DFT results

IrTi₃O (110) (Cmcm, No. 63), 11.4-Å-thick slab; DFT-PBEsol (remark: doubtful: the cells may differ in a second way, such as a distortion that only some of them made, so their differences needn't come from the stated change); work function Φ 3.5 eV
BaZnIn3 (I4mm), neutral B interstitial, 25-atom cell, from the pure elements; PET-MAD-S 1.6 (machine-learned potential); energy of formation 2.8 eV
Mg3Pb4Se7 (C2/m); DFT-PBEsol; volume per atom 25 A^3/atom
Al₂AgTi (100) (I-4m2, No. 119), 5.8-Å-thick slab; r²SCAN+SOC; specific surface energy 1.7 J m⁻²
CuNi₄La (P-6m2, No. 187), Au substitutional on Cu, site fraction 1/6; DFT-PBEsol; DOS within ~0.4 eV of EF 0.999 states/eV per atom; spin polarization P close to the Fermi level -15.84 %; maximum local spin moment 0.177 Bohr magnetons
YZrN2 (R-3m), (10-10) surface, 9.5 Å film; PET-OMAD-S (machine-learned potential); specific surface energy 2.7 J m⁻²
beta-TeO₃, Ta substitutional on Te, Ta doping level: 12.5%; DFT-r2SCAN; total magnetic moment per cell 1 Bohr magnetons; maximum local spin moment 0.055 Bohr magnetons
Ca2V3O8 (C2/m); DFT-HSE06; maximum local spin moment 0.851 Bohr magnetons